{"compound": "alpha-alumina", "space_group": "R-3c, No. 167", "system": "Tc substitutional on Al, charge state -1, total spin 1/2, approximate point group C3", "method": "PBEsol on HSE06 geometries", "total aluminum spin population [electrons]": 0.02, "total oxygen spin population [electrons]": 0.19, "total technetium spin population [electrons]": 0.79}
{"compound": "wurtzite aluminum nitride", "system": "Hg substitutional on Al, q = 0, S = 1/2, approximately C_3v symmetry", "method": "PBEsol on HSE06 geometries", "total aluminum spin population [electrons]": 0.03, "total mercury spin population [electrons]": 0.11, "total nitrogen spin population [electrons]": 0.86}